First-principles data

| Crystal | System | Theory | Remark | Excess energy over a mechanical mixture of 0.5 perovskite SrTiO3 and 0.5 perovskite SrSnO3 [meV per formula unit] |
|---|---|---|---|---|
| (001) superlattice composed of the perovskites SrTiO3 and SrSnO3 | 1 and 1 cation planes in turn, stress-free | HSE06 on r²SCAN+rVV10 geometries | not checked against measurements | 34.4 |